According to DFT-r2SCAN, fergusonite-type NdTaO4 has a distance to the next valence band of 0.16 eV.